With DD-PBE0 on HSE06 geometries, we obtain for the Ge_Ga-Mn_Ga associate in hexagonal GaN (charge +1, spin 2, about C1 symmetry, nucleus: Ga with 4 N at 1.93 to 1.95 Å, 3.21 Å from the atom with the most spin) (remark: the isotropic part lacks core polarization) an isotropic ⁶⁹Ga hyperfine coupling a of 15.8 MHz and an axial ⁶⁹Ga hyperfine coupling b (A∥ = a + 2b) of 1.07 MHz.